DFT results

With r2SCAN+D3(BJ), we obtain for the neutral V_Cu defect in AuCu4 (#12) (30-atom supercell, Au-rich conditions) a formation energy E_f of 1.03 eV.
With optB86b-vdW, we obtain for the neutral Ta_Pd defect in PdTa2 (#69) (27-atom supercell, Ta-rich conditions) (remark: doubtful: it includes the strain energy of another functional's geometry) a formation energy E_f of 1.01 eV.
Calculations on the neutral V_Y defect in AlCSc2Y (#123) (vs. pure elements, 30 atoms/cell) with BEEF-vdW (remark: doubtful: it includes the strain energy of another functional's geometry) yield a formation energy E_f of 4.44 eV.
Calculations on the neutral Ni_Sn defect (site 3 of 3) in Ni3PdSn4Sr2 (#115) (vs. pure elements, 30 atoms/cell) with DFT (LDA) (remark: doubtful: it includes the strain energy of another functional's geometry) yield a formation energy E_f of 2.31 eV.
With DFT (LDA), we obtain for the neutral V_N defect in N2OZr2 (#139) (vs. pure elements, 25 atoms/cell) (remark: doubtful: it includes the strain energy of another functional's geometry) a formation energy E_f of 4.28 eV.
With DFT-PBEsol, we obtain for a neutral vanadium antisite on the magnesium site in Mg3O4V (#221) (vs. pure elements, 32 atoms/cell) a formation energy E_f of 2.33 eV.
With r2SCAN+D3(BJ), we obtain for a neutral Sb-on-V antisite in NbVGe2Sb2 (P4mm) (24-atom cell, from the pure elements) a formation energy E_f of 4.88 eV.
With MS1, we obtain for the neutral V_Cd defect in cubic CdO2 (24-atom supercell, Cd-rich conditions) (remark: doubtful: it includes the strain energy of another functional's geometry) a formation energy E_f of 3.57 eV.
With rVV10, we obtain for the neutral H_i defect in Al2CO (#122) (vs. pure elements, 32 atoms/cell) (remark: doubtful: it includes the strain energy of another functional's geometry) a formation energy E_f of 2.11 eV.
With DFT-HSE06, we obtain for the neutral V_La defect in ClLaSe (#62) (vs. pure elements, 24 atoms/cell) (remark: doubtful: it includes the strain energy of another functional's geometry) a formation energy E_f of 8.82 eV.
Calculations on the neutral In_Ga defect (8-fold site) in Ga3In4Sr (#123) (vs. pure elements, 32 atoms/cell) with DFT-PBEsol yield a formation energy E_f of 0.24 eV.
With r2SCAN+D3(BJ), we obtain for a neutral Al vacancy in Ti2ZnAl (P4/mmm) (32-atom cell, from the pure elements) a formation energy E_f of 3.31 eV.
With HSE06+D3(BJ), we obtain for the neutral V_Se defect (site 2 of 2) in Se2Zr (#194) (36-atom supercell, Se-rich conditions) (remark: doubtful: it includes the strain energy of another functional's geometry) a formation energy E_f of 2.48 eV.
With DFT (LDA), we obtain for the neutral Ga_Al defect (site 2 of 2) in Al2GaInSb4 (#38) (vs. pure elements, 32 atoms/cell) (remark: doubtful: it includes the strain energy of another functional's geometry) a formation energy E_f of 0.13 eV.
Calculations on the neutral Cu_Rh defect in CuRhScSi2 (#119) (vs. pure elements, 25 atoms/cell) with DFT-HSE06 (remark: doubtful: it includes the strain energy of another functional's geometry) yield a formation energy E_f of 1.38 eV.
Calculations on the neutral F_i defect in SnTe (#164) (36-atom supercell, Te-rich conditions) with optPBE-vdW (remark: doubtful: it includes the strain energy of another functional's geometry) yield a formation energy E_f of -2.45 eV.